First-principles data

orthorhombic SnGeC2O8 (space group Cmm2, orthorhombic), lattice parameters set to SnGeSi2O8 values / PBE / mean distance to the nearest neighbour 1.462 Å / mean distance from the C site to its 6 nearest neighbours 1.869 Å
arsenic selenide (As2Se3), free-standing 2D crystal / PBE / mean distance to the nearest neighbour 2.520 Å / height between the outermost atoms 5.783 Å / lattice constant a 3.776 Å / lattice constant b 9.711 Å / mean distance from the As site to its first shell of neighbours 2.647 Å
Na2Zn (space group I4/mcm), on the lattice of Na2Au / PBE / mean distance to the nearest neighbour 3.012 Å / mean distance from the Zn site to its 10 nearest neighbours 3.048 Å
cubic yttrium hexaboride (YB6) (space group Pm-3m, cubic), lattice parameters set to LaB6 values / PBEsol / mean distance to the nearest neighbour 1.845 Å / mean distance from the Y site to its 24 nearest neighbours 3.035 Å
beta-tridymite silica, (11-20) in-plane biaxial strain of -3%, no out-of-plane cell relaxation / PBE / mean distance to the nearest neighbour 1.591 Å / shortest distance from Si to its first shell of neighbours 1.588 Å / longest distance from Si to its first shell of neighbours 1.595 Å
orthorhombic RuVO4 (space group Cmmm, orthorhombic), lattice parameters set to RuNbO4 values / LDA / mean distance to the nearest neighbour 1.967 Å / mean distance from the V site to its 6 nearest neighbours 1.970 Å
hexagonal SnCdTe2 (space group P-6m2, hexagonal), lattice parameters set to SnZnTe2 values / PBE+D3(BJ) / mean distance to the nearest neighbour 2.856 Å / mean distance from the Cd site to its 3 nearest neighbours 2.755 Å
trigonal InAl2Sb2As (space group P3m1, trigonal), lattice parameters set to GaAl2Sb2As values / PBEsol / mean distance to the nearest neighbour 2.541 Å / mean distance from the In site to its 4 nearest neighbours 2.638 Å
cubic perovskite cesium cadmium fluoride, strained +2.4% in shear between [001] and [110] / PBE / mean distance to the nearest neighbour 2.463 Å / shortest distance from F to its first shell of neighbours 2.279 Å / longest distance from F to its first shell of neighbours 2.280 Å
tetragonal YZnTlC2 (space group P-4m2, tetragonal), lattice parameters set to ScZnTlC2 values / PBE / mean distance to the nearest neighbour 2.344 Å / mean distance from the Y site to its 4 nearest neighbours 2.301 Å
monoclinic InGa5N6 (space group Cm, monoclinic), (001) in-plane biaxial strain of -1.5%, no out-of-plane cell relaxation / PBEsol / mean distance to the nearest neighbour 1.939 Å / shortest distance from N to its first shell of neighbours 1.900 Å / longest distance from N to its first shell of neighbours 2.099 Å
YHfRu2 (space group P4/mmm), -3.6% biaxial strain in the (001) plane, other dimensions held / PBE / mean distance to the nearest neighbour 2.775 Å / shortest distance from Y to its first shell of neighbours 2.884 Å / longest distance from Y to its first shell of neighbours 3.361 Å